DFT results

Formula & Symmetry & Method & Result \\
\hline
tetragonal TaNb2Si2 & P4/mbm & r²SCAN & states at the Fermi level 0.59 per eV per atom \\
Na2Rh2GeSe6 & C2/m & r²SCAN & electron mass (along b) 0.87 m_e; electron mass (at 13° from [10−1]) 1.0 m_e; electron mass (at 6° from [101]) 2.0 m_e \\